Calculated properties

Compound & Symmetry & Theory & Width of the energy range where the principal components of Re ε differ in sign [eV] & Mean imaginary dielectric constant ε₂ due to interband transitions at wavelengths of 800 to 2500 nm \\
\hline
Y₂SnS & R3m & DFT-r2SCAN & 0.00 & 24 \\
La₃Ni₂Rh₂Ge₄ & Immm & DFT-r2SCAN & 0.00 & 36 \\
Sr₂IrZn₆ & P3̄m1 & DFT-r2SCAN & 0.00 & 49 \\
Zr₃NiRhCuAl₃ & P6̄ & DFT-r2SCAN & 0.31 & 35 \\
CaZr₂Rh₃ & P4/mmm & DFT-r2SCAN & 0.00 & 35 \\
La₂Mg₃Ni₂Zn & Cm & DFT-r2SCAN & 0.00 & 34 \\
AgAuZn₅ & Imma & DFT-r2SCAN & 0.00 & 31 \\
MgPt₂Cu & P4/mmm & DFT-r2SCAN & 0.00 & 27 \\
Rh₂PdZn₃ & Cmmm & DFT-r2SCAN & 0.00 & 20 \\
Lu₂Ni₃B₆ & Cmmm & DFT-r2SCAN & 0.00 & 36 \\
Zr2Ti2Co & C2/m & DFT-r2SCAN & 0.00 & 50 \\
YRhGa₆ & P4/mmm & DFT-r2SCAN & 0.00 & 38 \\